Computed values

Task: estimate the DFT-PBEsol result for cadmium lead phosphide (CdPbP2) (P-4m2).
Answer: elastic constant C33 75.53 GPa, elastic constant C44 32.92 GPa, Poisson's ratio (Hill average) 0.321, longitudinal speed of sound in a polycrystal 3.841 km/s, transverse speed of sound in a polycrystal 1.974 km/s and elastic Debye temperature 220.7 K

Q: What does DFT-PBEsol give for BaSrMgH6 (P3m1)?
A: The elastic constant C33 is 87.06 GPa, the elastic constant C44 is 36.85 GPa, the Poisson's ratio (Hill average) is 0.182, the longitudinal speed of sound in a polycrystal is 5.007 km/s, the transverse speed of sound in a polycrystal is 3.120 km/s and the elastic Debye temperature is 439.5 K.

Task: estimate the DFT-PBEsol result for Ca2Ni3CuSiGe (P3m1).
Answer: elastic constant C33 110.7 GPa, elastic constant C44 21.98 GPa, Poisson's ratio (Hill average) 0.271, longitudinal speed of sound in a polycrystal 5.219 km/s, transverse speed of sound in a polycrystal 2.925 km/s and elastic Debye temperature 376.8 K

Task: estimate the DFT-PBEsol result for BaLuTe2F (P4/mmm).
Answer: elastic constant C33 144.0 GPa, elastic constant C44 18.37 GPa, Poisson's ratio (Hill average) 0.261, longitudinal speed of sound in a polycrystal 3.750 km/s, transverse speed of sound in a polycrystal 2.133 km/s and elastic Debye temperature 228.1 K

Task: estimate the rev-vdW-DF2 result for ruthenium oxide (RuO4) (I-42m).
Answer: elastic constant C33 25.36 GPa, elastic constant C44 11.54 GPa and Poisson's ratio (Hill average) 0.217

Q: What does DFT-PBEsol give for the Ta-Hf compound Ta4Hf5 (P-3m1)?
A: The elastic constant C33 is 223.2 GPa, the elastic constant C44 is 40.95 GPa, the Poisson's ratio (Hill average) is 0.361, the longitudinal speed of sound in a polycrystal is 3.565 km/s, the transverse speed of sound in a polycrystal is 1.663 km/s and the elastic Debye temperature is 206.5 K.

Q: What does DFT-r2SCAN give for Ti2Cu2GeSiSb2 (P-4m2)?
A: The elastic constant C33 is 124.2 GPa, the elastic constant C44 is 57.77 GPa, the Poisson's ratio (Hill average) is 0.286, the longitudinal speed of sound in a polycrystal is 5.059 km/s, the transverse speed of sound in a polycrystal is 2.769 km/s and the elastic Debye temperature is 358.1 K.

Task: estimate the HSE06+D3 result for Sr2SeI2 (R-3m) (in the unit cell of Sr2TeI2).
Answer: elastic constant C33 5.42 GPa, elastic constant C44 2.38 GPa and Poisson's ratio (Hill average) 0.178